Calculated properties

Within DD-PBE0, orthorhombic HfSn₂SiO₈ (space group Cmm2) is found to have a computed lowest direct bandgap of 4.361 eV.
Measurements on Ta3Si (P42/n) find a formation enthalpy of -0.399 eV/atom (298 K). cubic Ta₃Si (space group Pm3̄m) was studied in DFT-r2SCAN, where its enthalpy of formation equals -0.18 eV per atom.
AlGa3P2Sb2 (space group C2) (-3% biaxial strain in the (100) plane, other dimensions held) was studied in DFT-HSE06, where its computed lowest direct bandgap equals 1.892 eV.
orthorhombic Pd₃PtS₄ (space group Fmmm) was studied in DFT-PBEsol, where its compression modulus equals 122 GPa.